First-principles data

Q: What does r2SCAN+D4 give for Al3Bi2InP2 (Amm2) (remark: doubtful: it includes the strain energy of another functional's geometry)?
A: The energy of formation is -0.18 eV/atom.

Q: What does r2SCAN+D3(BJ) give for Al2Ga2Se5Te (Cm)?
A: The energy of formation is -0.74 eV/atom.

Q: What does HSE06+D3(BJ) give for Al2In2STe5 (Cm)?
A: The energy of formation is -0.42 eV/atom.

Task: estimate the SevenNet-0 (machine-learned potential) result for BaO8Sb2Zr (P-3m1).
Answer: energy of formation -2.05 eV/atom